Simulation summary

compound  symmetry  case  method  remark  result  experiment
Cu5 Mo1 Ni1  Cm  -  PET-OMat-S (machine-learned potential)  -  volume 12.3 Å^3/atom  -
Hf1 Ni1 Si3  P2/m  -  DFT (r2SCAN)  -  volume 14.7 Å^3/atom  -
Ga2 Os1  Fddd  -  hybrid DFT (HSE06)  -  mass per unit volume 12.90 g cm⁻³; ⟨dNN⟩ 2.570 Å; lattice constant a 4.722 Å; unit-cell parameter b 8.249 Å; lattice constant c 8.716 Å; ⟨d⟩ from the Os site to its 10 NNs 2.671 Å  -
Ag1 Au1 Cl6  P312  -  DFT (r2SCAN)  -  volume 23.6 Å^3/atom  -
S3 Sc1 Si1  R-3  lattice parameters set to ScSiSe3 values  CAM-B3LYP  -  calculated lowest direct bandgap 5.108 eV  -
LaSc3As4Se4  Pm  +1.5% biaxial strain in the (010) plane  DFT (r2SCAN)  -  energy relative to the unstrained structure 3.617 meV per atom; direction-averaged in-plane stress σip (positive for tension) 1.801 GPa  -
C18H8N4O2  C2/m  -2% uniaxial strain along [100]  rVV10  -  calculated lowest direct bandgap 1.481 eV  -
Cu2 Hg1 S2 Se2 Sn1  Fmm2  (001) biaxial strain, ε = +0.8%  SevenNet-0 (machine-learned potential)  -  energy relative to the unstrained structure 0.476 meV per atom; direction-averaged in-plane stress σip (positive for tension) 0.397 GPa  -
Al2Se3 (aluminum selenide)  Pna21  +1.6% [100] uniaxial strain, lateral dimensions fixed  hybrid DFT (HSE06)  -  calculated lowest direct bandgap 1.757 eV  unstrained Al2Se3 (defect wurtzite, P63mc): band gap = 3.1 eV (300 K)
PbCd3S3Se  R3m  -  PBEsol+D3(BJ)  -  reciprocal of the direction-averaged inverse hole effective mass 0.415 m0  -
Cr4 Hf1 In3  P4/mmm  -  hybrid DFT (HSE06)  doubtful: it relaxed to a cell whose proportions differ from the given one's by over 8%; without LO-TO splitting  highest phonon wavenumber at q = 0 (without LO–TO splitting) 180 cm^-1  -
N1 O1 Sn6  R-3  -  DFT (PBEsol)  -  formation enthalpy 0.04 eV per atom  -
F1 Nb2 O7 Sb1  Cmmm  (001) biaxial strain, ε = +3%  DFT-LDA  -  calculated lowest direct bandgap 1.452 eV  -
La2 Mg1 O5 Pb1  Immm  lattice parameters set to BaMgLa2O5 values  DFT (PBEsol)  -  me* 0.43 m0  -
MnGe  Pm-3m  -  PET-OMat-S (machine-learned potential)  doubtful: the cell is unstable against strain in DFT  longitudinal wave speed cL in a polycrystal 4.977 km/s; shear sound speed (polycrystalline) 1.884 km/s; Debye characteristic temperature from elastic data 273.3 K  -
Sr6Ca6SnSi5  P-6  +1.5% biaxial strain in the (0001) plane, other dimensions held  DFT (r2SCAN)  -  ⟨dNN⟩ 3.233 Å; min. Sn–1NN distance 3.231 Å; longest Sn–X distance (X = first-shell neighbor) 3.524 Å  -
Ca3Sc3Sn2TaO14  P321  -  DFT (PBEsol)  -  formation enthalpy -2.83 eV per atom  -
Cd1 Mg2 S2 Te1  Cmc21  ε_biax = +4.5% in the (001) plane, all other strains zero  DFT (PBEsol)  -  energy relative to the unstrained structure 33.63 meV per atom; direction-averaged in-plane stress σip (positive for tension) 4.276 GPa  -
Ca2SnO4  I4/mmm  at 16 GPa  DFT (r2SCAN)  doubtful: two programs disagree under PBEsol  elastic modulus C11 388.1 GPa; isotropic Poisson ratio (VRH) 0.306; longitudinal wave speed cL in a polycrystal 8.095 km/s  -
VTe2 (vanadium ditelluride)  P63mc  -  SOGGA11  doubtful  magnetocrystalline anisotropy energy (positive for an easy axis) -0.026 meV per atom; magnetocrystalline anisotropy energy density (positive for an easy axis) -0.168 MJ/m³; orbital moment of the most magnetic element -0.004 μ_B  -
Al2 As1 In4 P3 Sb2  R3  (10-10) biaxial strain, ε = -2.25%  PBEsol0  -  calculated lowest direct bandgap 1.085 eV  -
Fe1 I3 In1  C2/m  -  rev-vdW-DF2  -  maximum site-projected spin moment 3.251 μ_B  -
Ag1 Pd2 Zr1  P63/mmc  -  vdW-DF-cx  -  density of states N(E) averaged over approximately EF ± 0.2 eV 0.491 states/eV per atom  -
chalcopyrite BeCN2  -  -  MACE-MPA-0 (machine-learned potential)  -  G_Hill 226.8 GPa; Hill-averaged Young's modulus 537.9 GPa; elastic modulus C11 554.7 GPa; elastic modulus C12 116.9 GPa; elastic modulus C13 204.4 GPa; elastic modulus C33 411.3 GPa  -
Ru3Co5  Pmm2  -  MACE-MPA-0 (machine-learned potential)  -  bulk modulus 227 GPa  -
Lu2 Ni1 O4  Fmmm  -  HISS  -  volume 11.5 Å^3/atom  -
Sc2In4Te3S5  Pm  +1.5% shear strain between [100] and [010]  rev-vdW-DF2  -  density of states N(E) averaged over approximately EF ± 0.4 eV 0.332 states/eV per atom; energy relative to the unstrained structure 0.367 meV per atom; shear stress σs 0.283 GPa  -
NiAs-type titanium monosulfide  -  -  MS-PBEl  -  formation enthalpy -1.38 eV per atom  formation enthalpy = -271.96 kJ/mol (NiAs type, 298 K)
TiRh3  Pm-3m  +1.2% biaxial strain in the (110) plane  MACE-MPA-0 (machine-learned potential)  -  energy relative to the unstrained structure 5.471 meV per atom; direction-averaged in-plane stress σip (positive for tension) 4.980 GPa  -
SrIr2P2  I4/mmm  +3% uniaxial strain along [110], other dimensions held  SG4  -  density of states N(E) averaged over approximately EF ± 0.2 eV 0.406 states/eV per atom; energy relative to the unstrained structure 14.93 meV per atom; σ (uniaxial, tension positive) 8.359 GPa  -
Ag2 Li1 Pt5  I4/mmm  -  DFT (r2SCAN)  -  density of states N(E) averaged over approximately EF ± 0.2 eV 0.578 states/eV per atom  -
Bi1 Sb5 Se6 Te3  P3m1  -  TM  doubtful: it includes the strain energy of another functional's geometry  formation enthalpy -0.22 eV per atom  -